Q: What does r²SCAN give for the barium scandium lithium telluride BaScLiTe3 [P21/m] (remark: doubtful)?
A: The directionally averaged hole effective mass (harmonic mean) is 0.528 m_0.

Q: What does TM give for KMg4Bi3 intermetallic [P4/mmm] (remark: doubtful: the gap is so narrow that the bands may be inverted)?
A: The directionally averaged hole effective mass (harmonic mean) is 0.287 m_0.

Task: estimate the rev-vdW-DF2 result for C10HgMn2O10 [P-1] (at 3 gigapascals).
Answer: directionally averaged hole effective mass (harmonic mean) 2.936 m_0

Q: What does HSE12s give for C3H7NO2Se [P212121] (lattice fixed to that of C3H7NO2S) (remark: doubtful)?
A: The directionally averaged hole effective mass (harmonic mean) is 5.996 m_0.

Q: What does AM05 give for HfSi5N8 [F-43m]?
A: The directionally averaged hole effective mass (harmonic mean) is 1.349 m_0.

Task: estimate the r²SCAN result for ordered In0.6Al0.4P [R3m] ((11-20) biaxial strain, ε∥ = -3%, ε⊥ = 0).
Answer: directionally averaged hole effective mass (harmonic mean) 0.305 m_0, strain energy 26.18 meV per atom and ⟨σ∥⟩ (tension positive) -6.257 GPa

Q: What does r²SCAN give for the rubidium lithium platinum fluoride RbLiPtF6 [P-31c] (remark: doubtful)?
A: The directionally averaged hole effective mass (harmonic mean) is 7.567 m_0.

Task: estimate the r²SCAN+D3(BJ)-ATM result for ordered Hf0.25Ti0.75O2 [Immm] (uniaxial strain ε = +1.6% along [100]).
Answer: directionally averaged hole effective mass (harmonic mean) 1.996 m_0, strain energy 3.395 meV per atom and axial stress under uniaxial loading (tensile positive) 6.194 GPa